Computed values

HSE06 gives the (100) surface of MgZn2S2Se (Imm2) (5.8 Å film) an average nearest-neighbor distance ⟨d<sub>NN</sub>⟩ of 2.346 Å, a distance between the top and bottom atomic planes of the slab of 4.371 Å and a minimum nearest-neighbour distance of 2.287 Å.

r2SCAN gives the (001) surface of ZrAuGa (Pnma) (11.8 Å film) an average nearest-neighbor distance ⟨d<sub>NN</sub>⟩ of 2.680 Å, a distance between the top and bottom atomic planes of the slab of 10.36 Å and a minimum nearest-neighbour distance of 2.584 Å.

r2SCAN gives cubic ScNi(110) surface (Pm-3m) (4.4 Å film) an average nearest-neighbor distance ⟨d<sub>NN</sub>⟩ of 2.489 Å, a distance between the top and bottom atomic planes of the slab of 2.362 Å and a minimum nearest-neighbour distance of 2.489 Å.

r2SCAN predicts that monoclinic Sn<sub>2</sub>Te<sub>5</sub>(010) surface (C2/m) (4.3 Å film) has an average nearest-neighbor distance ⟨d<sub>NN</sub>⟩ of 2.777 Å, a distance between the top and bottom atomic planes of the slab of 2.658 Å and a minimum nearest-neighbour distance of 2.740 Å.

PBEsol gives the (10-10) surface of Mn5Rh (P-62m) (7.5 Å film) (remark: doubtful) an average nearest-neighbor distance ⟨d<sub>NN</sub>⟩ of 2.412 Å, a distance between the top and bottom atomic planes of the slab of 6.762 Å and a minimum nearest-neighbour distance of 2.347 Å.

r2SCAN predicts that rhombohedral LaYGeSe(11-20) surface (R3m) (6.3 Å film) has an average nearest-neighbor distance ⟨d<sub>NN</sub>⟩ of 2.906 Å, a distance between the top and bottom atomic planes of the slab of 4.414 Å and a minimum nearest-neighbour distance of 2.836 Å.

r2SCAN predicts that cubic TaSn(001) surface (P2<sub>1</sub>3) (8.1 Å film) has an average nearest-neighbor distance ⟨d<sub>NN</sub>⟩ of 2.758 Å, a distance between the top and bottom atomic planes of the slab of 6.934 Å and a minimum nearest-neighbour distance of 2.672 Å.

r2SCAN gives orthorhombic Hf<sub>2</sub>ZrCoCu<sub>2</sub>Al<sub>3</sub>(110) surface (Amm2) (5.6 Å film) an average nearest-neighbor distance ⟨d<sub>NN</sub>⟩ of 2.524 Å, a distance between the top and bottom atomic planes of the slab of 4.905 Å and a minimum nearest-neighbour distance of 2.397 Å.

HSE06 predicts that the (100) surface of GeO2 (Pnma) (9.7 Å film) has an average nearest-neighbor distance ⟨d<sub>NN</sub>⟩ of 1.773 Å, a distance between the top and bottom atomic planes of the slab of 6.279 Å and a minimum nearest-neighbour distance of 1.710 Å.

r2SCAN gives tetragonal Zr<sub>3</sub>Co<sub>2</sub>Cu(110) surface (P4/mmm) (6.7 Å film) an average nearest-neighbor distance ⟨d<sub>NN</sub>⟩ of 2.643 Å, a distance between the top and bottom atomic planes of the slab of 4.595 Å and a minimum nearest-neighbour distance of 2.512 Å.

PBEsol predicts that a slab cut parallel to the (0001) plane of IrZn<sub>2</sub>Ge (about 8 Å thick (on the ordered crystal's own axes), with Hg for the outermost Zn) has an average nearest-neighbor distance ⟨d<sub>NN</sub>⟩ of 2.665 Å, a thickness between the outermost atoms of 9.120 Å and a nearest-neighbor distance between a substituted site and the rest of the film of 3.251 Å.

PBEsol gives tetragonal CsGdTe<sub>4</sub>(100) surface (P4/nbm) (6.8 Å film) an average nearest-neighbor distance ⟨d<sub>NN</sub>⟩ of 3.008 Å, a distance between the top and bottom atomic planes of the slab of 5.549 Å and a minimum nearest-neighbour distance of 2.790 Å.

HSE06 gives tetragonal Ba<sub>4</sub>SbTe<sub>2</sub>Cl(100) surface (I4/mmm) (3.4 Å film) an average nearest-neighbor distance ⟨d<sub>NN</sub>⟩ of 3.348 Å, a distance between the top and bottom atomic planes of the slab of 0.000 Å and a minimum nearest-neighbour distance of 3.274 Å.

r2SCAN predicts that the (110) surface of AgZn4 (I4/m) (4.3 Å film) has an average nearest-neighbor distance ⟨d<sub>NN</sub>⟩ of 2.579 Å, a distance between the top and bottom atomic planes of the slab of 2.815 Å and a minimum nearest-neighbour distance of 2.540 Å.

r2SCAN gives trigonal AuCu<sub>3</sub>Sn<sub>2</sub>Bi<sub>2</sub>(11-20) surface (P3m1) (6.4 Å film) an average nearest-neighbor distance ⟨d<sub>NN</sub>⟩ of 2.635 Å, a distance between the top and bottom atomic planes of the slab of 4.779 Å and a minimum nearest-neighbour distance of 2.493 Å.

PBEsol predicts that tetragonal V<sub>5</sub>RuFe<sub>4</sub>(110) surface (P4/mmm) (8.1 Å film) has an average nearest-neighbor distance ⟨d<sub>NN</sub>⟩ of 2.376 Å, a distance between the top and bottom atomic planes of the slab of 6.302 Å and a minimum nearest-neighbour distance of 2.239 Å.

HSE06 gives monoclinic ordered Mg<sub>0.5</sub>Zn<sub>0.5</sub>S<sub>0.75</sub>Te<sub>0.25</sub>(010) surface (Cm) (4.0 Å film) an average nearest-neighbor distance ⟨d<sub>NN</sub>⟩ of 2.328 Å, a distance between the top and bottom atomic planes of the slab of 3.417 Å and a minimum nearest-neighbour distance of 2.254 Å.

r2SCAN predicts that tetragonal Pd<sub>8</sub>Cu(110) surface (I4/mmm) (5.8 Å film) has an average nearest-neighbor distance ⟨d<sub>NN</sub>⟩ of 2.677 Å, a distance between the top and bottom atomic planes of the slab of 3.791 Å and a minimum nearest-neighbour distance of 2.676 Å.

PBEsol gives trigonal PtSeTe(11-20) surface (P3m1) (7.9 Å film) an average nearest-neighbor distance ⟨d<sub>NN</sub>⟩ of 2.510 Å, a distance between the top and bottom atomic planes of the slab of 5.954 Å and a minimum nearest-neighbour distance of 2.420 Å.

r2SCAN predicts that tetragonal Hf<sub>3</sub>RuZn<sub>2</sub>(110) surface (P4/mmm) (4.6 Å film) has an average nearest-neighbor distance ⟨d<sub>NN</sub>⟩ of 2.709 Å, a distance between the top and bottom atomic planes of the slab of 2.375 Å and a minimum nearest-neighbour distance of 2.623 Å.

r2SCAN gives rhombohedral Ti<sub>4</sub>C<sub>3</sub>O(11-20) surface (R-3m) (4.6 Å film) an average nearest-neighbor distance ⟨d<sub>NN</sub>⟩ of 2.061 Å, a distance between the top and bottom atomic planes of the slab of 3.136 Å and a minimum nearest-neighbour distance of 2.004 Å.

r2SCAN gives the (010) surface of InBNP (Cm) (4.5 Å film) an average nearest-neighbor distance ⟨d<sub>NN</sub>⟩ of 1.730 Å, a distance between the top and bottom atomic planes of the slab of 3.901 Å and a minimum nearest-neighbour distance of 1.321 Å.

r2SCAN gives tetragonal Pd<sub>2</sub>Au<sub>2</sub>Al(110) surface (I4/mmm) (8.2 Å film) an average nearest-neighbor distance ⟨d<sub>NN</sub>⟩ of 2.652 Å, a distance between the top and bottom atomic planes of the slab of 6.355 Å and a minimum nearest-neighbour distance of 2.482 Å.

r2SCAN+D3(BJ) predicts that an atomically thin sheet of tetragonal Nb<sub>2</sub>Se (P4/nmm) (1 layer) has an average nearest-neighbor distance ⟨d<sub>NN</sub>⟩ of 2.718 Å, a thickness between the outermost atoms of 7.183 Å and a unit-cell edge length a of 3.377 Å.

r2SCAN predicts that orthorhombic Nb<sub>2</sub>IrPdSi<sub>2</sub>(010) surface (Pmc2<sub>1</sub>) (14.6 Å film) has an average nearest-neighbor distance ⟨d<sub>NN</sub>⟩ of 2.491 Å, a distance between the top and bottom atomic planes of the slab of 13.19 Å and a minimum nearest-neighbour distance of 2.375 Å.

r2SCAN gives tetragonal Y<sub>2</sub>SiS(001) surface (I4<sub>1</sub>/amd) (11.3 Å film) an average nearest-neighbor distance ⟨d<sub>NN</sub>⟩ of 2.812 Å, a distance between the top and bottom atomic planes of the slab of 8.787 Å and a minimum nearest-neighbour distance of 2.743 Å.

HSE06 predicts that trigonal Pb<sub>2</sub>SnS<sub>2</sub>Se(10-10) surface (P-3m1) (10.9 Å film) has an average nearest-neighbor distance ⟨d<sub>NN</sub>⟩ of 2.745 Å, a distance between the top and bottom atomic planes of the slab of 9.388 Å and a minimum nearest-neighbour distance of 2.654 Å.

r2SCAN+D3(BJ) predicts that a sheet of Nb5Se2 (I4/mmm) (2 layers) has an average nearest-neighbor distance ⟨d<sub>NN</sub>⟩ of 2.739 Å, a thickness between the outermost atoms of 20.55 Å and a mean spacing of neighbouring layers of 11.62 Å.

HSE06+D3 gives an atomically thin sheet of monoclinic Sb<sub>2</sub>SeTe<sub>2</sub> (P2/m) (1 layer) an average nearest-neighbor distance ⟨d<sub>NN</sub>⟩ of 2.878 Å, a thickness between the outermost atoms of 7.503 Å, a unit-cell edge length a of 4.161 Å and a length of lattice vector b of 7.198 Å.

r2SCAN gives tetragonal V<sub>3</sub>B<sub>2</sub>(101) surface (P4/mbm) (6.6 Å film) an average nearest-neighbor distance ⟨d<sub>NN</sub>⟩ of 2.030 Å, a distance between the top and bottom atomic planes of the slab of 5.922 Å and a minimum nearest-neighbour distance of 1.746 Å.

HSE06+D3 predicts that an atomically thin sheet of monoclinic TiSn<sub>3</sub>S<sub>7</sub>Se (Pm) (1 layer) has an average nearest-neighbor distance ⟨d<sub>NN</sub>⟩ of 2.515 Å, a thickness between the outermost atoms of 3.077 Å, a unit-cell edge length a of 3.606 Å and a length of lattice vector b of 12.59 Å.

r2SCAN gives trigonal Ba<sub>7</sub>Sr<sub>4</sub>Ca(10-10) surface (P-3m1) (17.5 Å film) an average nearest-neighbor distance ⟨d<sub>NN</sub>⟩ of 4.153 Å, a distance between the top and bottom atomic planes of the slab of 16.10 Å and a minimum nearest-neighbour distance of 4.044 Å.